First-principles data

PET-OMAD-S (machine-learned potential) predicts that α-Hg<sub>3</sub>S<sub>2</sub>Cl<sub>2</sub> (remark: without LO-TO splitting) has a highest zone-center phonon of 316 cm⁻¹.